DFT-PBE gives KAuSeO6 (P312, No. 149) (at 12 GPa) a harmonic mean of the directional hole effective masses of 2.641 m_0.

DFT-PBE gives In5AlP6 (P-4m2, No. 115) (-2.4% uniaxial strain along [001]) a harmonic mean of the directional hole effective masses of 0.170 m_0, an E_strain of 2.583 meV/atom and a uniaxial stress σ (positive in tension) of -1.321 GPa.

DFT-PBEsol predicts that thortveitite-type yttrium disilicate (remark: doubtful) has a harmonic mean of the directional hole effective masses of 2.507 m_0.

GLLB-SC predicts that ordered InAl0.5Ga0.5O3 (R3, No. 146) (+2.25% shear strain between [1-100] and [0001]) (remark: doubtful) has a harmonic mean of the directional hole effective masses of 1.772 m_0.

DFT-PBE gives a sheet of GeBi2Te4 (+0.8% uniaxial strain in its plane, at right angles to a shortest lattice vector) a harmonic mean of the directional hole effective masses of 0.646 m_0, an E_strain of 0.291 meV/atom and a uniaxial stress (tension positive) of 0.612 N/m.

DFT-PBE gives Na6Cl5Br (Cmmm, No. 65) (-1% biaxial strain in the (010) plane) (remark: doubtful) a harmonic mean of the directional hole effective masses of 1.340 m_0.

revPBE+D3(BJ) gives ordered In0.5Ga0.5S0.25Se0.75 (R3m, No. 160) a harmonic mean of the directional hole effective masses of 0.186 m_0.

RPBE+D3 gives an isolated sheet of Bi2Te2S (+3.6% uniaxial strain along a shortest lattice vector) a harmonic mean of the directional hole effective masses of 0.263 m_0, an E_strain of 7.478 meV/atom and a uniaxial stress (tension positive) of 2.061 N/m.

GFN1-xTB (tight binding) predicts that W2Mo2Se7Te (Pm) (+0.75% biaxial strain in the (100) plane) (remark: doubtful: it relaxed to a cell whose proportions differ from the given one's by over 8%) has a harmonic mean of the directional hole effective masses of 0.524 m_0, an E_strain of 1.163 meV/atom and an average in-plane normal stress (+ tensile, − compressive) of 1.249 GPa.

r2SCAN+D3(BJ) gives B3P2As (I-4m2, No. 119) (+0.5% uniaxial strain along [100]) a harmonic mean of the directional hole effective masses of 0.253 m_0, an E_strain of 0.276 meV/atom and a uniaxial stress σ (positive in tension) of 1.876 GPa.

PBE+D3(BJ) predicts that AlB7P8 (Imm2) (remark: doubtful: the gap is so narrow that the bands may be inverted) has a harmonic mean of the directional hole effective masses of 0.436 m_0.

GLLB-SC predicts that ZrGeSi2O8 (C2/m, No. 12) (+1.6% biaxial strain in the (001) plane) has a harmonic mean of the directional hole effective masses of 1.848 m_0.

DFT (LDA) predicts that MgGe2O4 (Imma, No. 74) has a harmonic mean of the directional hole effective masses of 0.720 m_0.

DFT-PBEsol gives ordered Ta0.5Nb0.5VO5 (Pm, No. 6) a harmonic mean of the directional hole effective masses of 2.151 m_0.

DFT-PBE gives Cu2ScAlO4 (P-3m1, No. 164) (remark: doubtful) a harmonic mean of the directional hole effective masses of 1.377 m_0.

DFT-PBE predicts that K2ZnSiSe4 (I-4, No. 82) has a harmonic mean of the directional hole effective masses of 0.752 m_0.